Simulation summary

According to HISS, O vacancy in the vicinity of the a-InGaZn4O7/a-Al2O3 interface (5.0 Å deep in the a-InGaZn4O7 layer measured from interface 2, bonded to 1 Ga, 3 In and 1 Zn) (remark: one site in one model; shallow levels aren't counted; a lower structure may be missing) has a stable defect charge at E_F − E_V = 0, with E_V that of a-InGaZn4O7 of 2 e and a q at E_F = E_CBM of amorphous InGaZn4O7 of 0.00 e.
According to TASK, a vacant O site with 2 N occupying 2 adjacent O sites, near the amorphous HfO2/amorphous InGaZn4O7 interface (0.2 Å from interface 1 on the amorphous HfO2 side) (remark: one site in one model; shallow levels aren't counted; the defect moves or rebonds away from this site) has a stable defect charge at E_F − E_V = 0, with E_V that of a-InGaZn4O7 of 4 e and a q at E_F = E_CBM of amorphous InGaZn4O7 of 0.00 e.